Calculated properties

SnPbSTe in P2_1/m, (010) surface, slab thickness = 4.3 Å by HSE06 => theoretical band-gap energy 1.81 eV
Ni4PdCo2 in R-3m, (11-20) surface, slab thickness = 6.3 Å by LDA => theoretical band-gap energy 0.00 eV